DFT (PBE) run on TiZrS4 in I-4m2 (remark: doubtful) finished: density of states N(E) averaged over approximately EF ± 0.2 eV = 0.090 states/eV per atom